thermal ALD of TiSi2 on Si/Ti-terminated C54-TiSi2(131) (axes a < b < c) from Ti(CH3)2Cp2, then SiH2Cl2, doses: 10 Pa for 2 s then 100 Pa for 10 s, with 5 s purges; a mean-field microkinetic model on optB88-vdW//rev-vdW-DF2 (worse than guessing on published processes) (remark: this model missed its lab check; the model has no sink for the precursor's carbon, so any that stays limits growth; saturation is unsure, as dense layers rebuild the surface; no growth of TiSi2, with solid SiC favoured; that may be false, as this functional puts deposition too far uphill); net Si growth per cycle (100 °C): 0.00 atoms/nm²; net Ti growth per cycle (100 °C): 0.00 atoms/nm²; net Si growth per cycle (300 °C): 0.00 atoms/nm²; net Ti growth per cycle (300 °C): 0.00 atoms/nm²